First-principles data

According to harmonic transition-state theory on r²SCAN+rVV10//rev-vdW-DF2, the reaction CH3CH(CH3)OH* → CH3C(CH3)OH* + H* on Rh(111) precovered with 1.9 (Cp) per nm² (1.57 nm² cell) (remark: the same calculation in rev-vdW-DF2 missed its lab check on clean surfaces' barriers; any barrier to entering the layer is left out; the slab's lower magnetic state isn't used; may be too fast, as any rise to the separated fragments isn't counted) has a log10(reaction probability per collision from the gas) at 300 °C, site blocking by the layer ignored of -1.9. According to RPBE ΔSCF on r²SCAN+rVV10 geometries, a C atom (bonded to 3 H and N; one of 8 alike) of intact adsorbed Zr(NMe2)4 on clean C54-TiSi<sub>2</sub>(001) slab (adsorbate coverage of 0.64 per nm²) (remark: its lab check passed, but had no case like this; the thin slab distorts; the surface is metastable, as it has a lower form; a bond of the surface opens) has a C 1s BE (vs. E<sub>F</sub>, one-point calibration to experiment) of 285.85 eV.